Calculated properties

cluster of 6 Re atoms on the clean rutile TiO2(110) surface, lowest form found, unreacted with the surface by rev-vdW-DF2 (remark: the same calculation in r2SCAN+rVV10 missed its lab check; a cluster changed between flat and heaped in this method; depends on the slab's thickness) -> per-atom energy with the bulk metal as zero 2.49 eV, mean adsorption energy per atom relative to free atoms (positive = exothermic) 5.59 eV, fragmentation energy into adsorbed clusters of 3 and 3 atoms 3.65 eV